WMoC [Pca21, #29], +1.6% [001] uniaxial strain by r²SCAN → density of states within about 0.4 eV of the Fermi level 0.501 states/eV per atom, energy relative to the unstrained cell 3.833 meV/atom, uniaxial stress, positive in tension 6.176 GPa
PI5 [P4/nmm, #129] by r²SCAN+D3(BJ) → energy of formation -0.2 eV/atom
CdMg2ZnTe4 [Pmm2] by MS1 → hole mass (harmonic mean over directions) 0.326 m_e
SrCaMg4Al4N8 [P1, #1] by HSE06 → calculated band gap 3.6 eV
CrPt3 [P63/mmc, #194] by LDA → net moment 0.6 μB/atom; vs experiment: CrPt3 (Cu3Au type, Pm-3m): saturation moment per atom = 0.545 μB (0 K, ordered state)
RbCrSe2O8 [P-3, #147], 120-degree spiral spin configuration by HSE06 → largest spin moment on one atom 2.836 μB, energy relative to the parallel start -0.898 meV per Cr atom
BiCN2F [Cmcm, #63] by HSE06 → calculated smallest direct gap 2.407 eV
A15 V3Pd by AM05 → density of states within about 0.2 eV of the Fermi level 1.639 states/eV per atom
IrAg2CuAl4 [P3m1, #156], +1.5% (0001) biaxial strain, out-of-plane dimension fixed by HSE06 → density of states within about 0.2 eV of the Fermi level 0.193 states/eV per atom
SnPd3Te6 [R3m, #160] by PBEsol → energy of formation -0.3 eV/atom
Sr2Ni4Si3 [I-4m2] by r²SCAN (remark: doubtful) → density of states within about 0.2 eV of the Fermi level 0.581 states/eV per atom
PtAu5 [P-62m] by r²SCAN → lattice constant a 4.965 Å, lattice constant c 4.831 Å, density 19.00 g/cm³, mean distance to the nearest neighbour 2.843 Å, shortest distance from Au to its first shell of neighbours 2.820 Å, longest distance from Au to its first shell of neighbours 2.936 Å
Ga2Al3PAs4 [Imm2, #44] by PBEsol → volume 22 Å³/atom
BaSrF2 [R-3m], on the lattice of BaCaF2 by r²SCAN → mean distance to the nearest neighbour 2.445 Å, mean distance from the Sr site to its 2 nearest neighbours 2.376 Å
anti-CdI2-type Ti2O by r²SCAN → density of states within about 0.2 eV of the Fermi level 0.323 states/eV per atom, mean Fermi velocity 4.237 10⁵ m/s
Mo2Ga2C [P63/mmc, #194], +1.6% [0001] uniaxial strain by PBEsol → volume 14 Å³/atom